{"compound": "amorphous phase of InGaZnO4 (270 K/ps quench)", "system": "Zn atom (bonded to 5 O at 1.91 to 2.47 Å), defect-free quenched configuration #1", "method": "DFT-r2SCAN", "remark": "such values missed their lab check; a learned potential made the glass", "⁶⁷Zn quadrupole coupling C_Q (eQV_zz/h) [MHz]": 24.7, "quadrupole asymmetry parameter η": 0.53}